First-principles data

According to r2SCAN+U, monoclinic calcium magnesium molybdenum oxide Ca2MgMoO6 (space group P2_1/c) has a formation energy per atom of -2.87 eV per atom.
According to r²SCAN, tetragonal magnesium manganese selenide MgMnSe2 (space group P-4m2) has a formation energy per atom of -1.20 eV per atom.
According to r²SCAN, orthorhombic hafnium sulfide Hf3S (space group Cmcm) has a formation energy per atom of -0.79 eV per atom.
At the r²SCAN level, monoclinic strontium calcium palladium oxide SrCa6Pd3O12 (space group C2) shows a formation energy per atom of -2.28 eV per atom.
According to r²SCAN, monoclinic Li5SbO5 (space group C2/m) has a formation energy per atom of -2.04 eV per atom.
At the r²SCAN level, GdB3O6 (space group Ibam) shows a formation energy per atom of -2.94 eV per atom.
At the r²SCAN level, hexagonal TaSi2N4 (space group P6_3/mmc) shows a formation energy per atom of -1.18 eV per atom.
According to B3LYP, Ti3SnO8 (space group Pm) has a formation energy per atom of -2.85 eV per atom.
According to r2SCAN+U+rVV10, CdI2-type nickel dioxide has a formation energy per atom of -0.67 eV per atom.
According to r²SCAN, Tb4YN3 (space group R3m) has a formation energy per atom of -1.43 eV per atom.
According to r²SCAN, hexagonal hafnium copper antimonide Hf5CuSb3 (space group P6_3/mcm) has a formation energy per atom of -0.55 eV per atom.
At the r²SCAN level, rock-salt YS (space group Fm-3m) shows a formation energy per atom of -2.26 eV per atom.